DFT results

1. Hf transport along the Σ11 (113)/[11̄0] symmetric tilt grain boundary in face-centred cubic Ir: DFT (r2SCAN) (remark: this method missed its lab check) energy of Hf in the substitutional position above its ground-state configuration there 0.00 eV, energy of substitutional Hf paired with an Ir-site vacancy, relative to the lowest-energy Hf state there 0.79 eV